Computed values

At the HSE06 ΔSCF on r²SCAN geometries level, a Sn atom occupying a Hf lattice site paired with a Ta atom occupying a Hf lattice site (Sn<sub>Hf</sub>–Ta<sub>Hf</sub>) in monoclinic hafnium oxide (P2<sub>1</sub>/c) (charge -1, atom: O with 1 Ta at 1.90 Å, 1 Hf at 2.14 Å and 1 Sn at 2.32 Å, 1.9 Å from the defect) (remark: such values missed their lab check) shows an O 1s core-level shift relative to the same site in the perfect crystal of -0.01 eV and an O 1s BE shift referenced to the mean over O sites in the pristine host of -0.27 eV. According to HSE06 on r²SCAN+rVV10 geometries, Pca2₁ Hf<sub>0.5</sub>Zr<sub>0.5</sub>O<sub>2</sub> with 6.25% Gd on cation sites, compensated by vacancies on 1.56% of O sites ((001) film at +2% biaxial strain, one quasi-random Hf15Zr15Gd2O63 cell, uniform polarization reversal through the tetragonal structure) (remark: not checked against measurements; the tetragonal structure is no minimum here, so the path may pass by others) has a polarization reversal barrier of 40.6 meV per formula unit. According to r²SCAN, an O atom (bonded to 1 Ga and 3 Zn; 3.20 Å from the defect) at an O vacancy (charge +2; the missing O was bonded to 1 Ga and 3 Zn; nearest metals Zn at 2.1 Å, Zn at 2.3 Å, Zn at 2.5 Å, Ga at 3.1 Å and Zn at 3.3 Å) in a-GaZnO (Ga:Zn = 1:2) (remark: such values missed their lab check; a learned potential made the glass; includes a lasting rearrangement of the glass) has a ¹⁷O NMR quadrupolar coupling parameter C_Q of 2.61 MHz and an EFG asymmetry parameter η of 0.82. According to r²SCAN, an Al atom occupying a La lattice site paired with a Hf atom occupying a La lattice site (Al<sub>La</sub>–Hf<sub>La</sub>) in hexagonal lanthanum oxide (charge +1) (remark: such values missed their lab check, which had only other elements) has a La 3d binding energy shift from the defect-free crystal in the initial-state approximation, for one atom 3.1 Å from the defect centre (lower value of 2 site types at this distance) of 0.33 eV, an initial-state chemical shift of the lanthanum 3d binding energy, referenced to the perfect lattice, for the atom with the higher value of 2 distinct kinds lying 3.1 Å from the centre of the defect of 0.40 eV, an initial-state La 3d core-level binding-energy shift relative to the perfect crystal, averaged over 2 atoms 4.2 Å from the defect center of 0.35 eV and a La 3d XPS binding energy shift from the pristine host (initial-state approximation, one atom 4.9 Å away from the defect center) of 0.36 eV.